NbP (P63/mmc), started as wurtzite by DFT (r2SCAN) (remark: doubtful: it includes the strain energy of another functional's geometry) → total-energy difference E − E_I41md 413.5 meV/atom